Computed values

| Formula | Space group | Case | Theory | Remark | Result |
|---|---|---|---|---|---|
| Mg4Sc5Ni(110) slab | P4/mmm | 9.0 Å film | r2SCAN | - | D(E) averaged from about 0.2 eV below to about 0.2 eV above E_F 1.027 states/eV per atom; spin polarisation near the Fermi level 19.46 %; largest on-site spin moment 0.499 μ_B |
| UOS | P4/nmm | - | r2SCAN | doubtful | D(E) averaged from about 0.2 eV below to about 0.2 eV above E_F 0.169 states/eV per atom; spin polarisation near the Fermi level 81.59 % |
| Hf2PdSi2(100) slab | C2/m | 17.9 Å film | HSE06 | - | D(E) averaged from about 0.2 eV below to about 0.2 eV above E_F 0.302 states/eV per atom |
| WMn2Ga(110) slab | P4/mmm | 6.3 Å film | r2SCAN | - | D(E) averaged from about 0.2 eV below to about 0.2 eV above E_F 0.739 states/eV per atom; spin polarisation near the Fermi level -10.02 %; largest on-site spin moment 3.587 μ_B |
| RhPtCu2 | R3m | - | SOGGA | - | D(E) averaged from about 0.2 eV below to about 0.2 eV above E_F 1.171 states/eV per atom; average Fermi velocity 2.769 10⁵ m/s |
| MoPd2(0001) slab | R-3m | 13.5 Å film | r2SCAN | - | D(E) averaged from about 0.2 eV below to about 0.2 eV above E_F 1.013 states/eV per atom |
| Nb2Pt(101) slab | I4/mcm | 6.0 Å film | HSE06 | - | D(E) averaged from about 0.2 eV below to about 0.2 eV above E_F 0.833 states/eV per atom |
| Mg6MnGa2 | P-62m | - | HSE06 | not the ground state | D(E) averaged from about 0.2 eV below to about 0.2 eV above E_F 0.427 states/eV per atom; spin polarisation near the Fermi level -8.10 %; largest on-site spin moment 4.426 μ_B |